First-principles data

Calculations on an O atom (bonded to 2 In and 1 Zn; 3.52 Å from the defect) at an O vacancy holding two H (charge +2; as one H on metal and a hydroxyl; the missing O was bonded to 2 Ga and 1 Zn; nearest metals Ga at 1.9 Å, Ga at 1.9 Å, Zn at 2.6 Å, In at 3.6 Å and Ga at 3.8 Å) in low-density a-InGaZnO4 (ρ = 5.24 g/cm³) with HSE06 on r²SCAN geometries (remark: such values missed their lab check; a learned potential made the glass) yield a ¹⁷O quadrupolar coupling constant C_Q of 4.23 MHz.